CsAsF$_{4}$ (cesium tetrafluoroarsenate(III)) in C2, No. 5, (100) facet, 19.0 Å thick; HSEsol+SOC (remark: doubtful: it includes the strain energy of another functional's geometry); γ$_{surf}$ 0.07 J/m^2
La2Zn5Sn in P21/m, neutral La interstitial, 32-atom cell, from the pure elements; MACE-MPA-0 (machine-learned potential); E$_{form}$ 0.71 eV